We ran PBE on Co$_6$Fe$_4$MnNi$_5$ in Fmmm, No. 69 (remark: doubtful: the cell and its end members may not have kept one structure) and found that its energy of mixing from Fe2Co3Ni3 and Fe2Co3Mn3 in the Pmmm structure is 27.59 meV/atom.